crystal	case	functional	²⁷Al nuclear quadrupole coupling constant (NQCC) [MHz]	Voronoi spin population of the atom [electrons]
aluminium nitride	Hf–Li complex ($\mathrm{Hf_{Al}}$–$\mathrm{Li_{Al}}$), charge 0, spin 1/2, about C1 symmetry, nucleus: Al with 4 N at 1.87 to 1.89 Å, 1.89 Å from the atom with the most spin, the higher in isotropic coupling's size of 2 such	DD-PBE0 on HSE06 geometries	3.94	-0.002
sapphire (aluminum(III) oxide)	Zr–Zr complex ($\mathrm{Zr_{Al}}$–$\mathrm{Zr_{Al}}$), charge +1, spin 1/2, about D3 symmetry, nucleus: Al with 6 O at 1.81 to 2.00 Å, 2.93 Å from the atom with the most spin, mean of 6 alike	PBEsol on HSE06 geometries	2.43	0.002